Compound, Space group, Case, Theory, Work function [eV]
Ta2NbGa2 (100), #127, 13.7 Å slab, WC, 4.14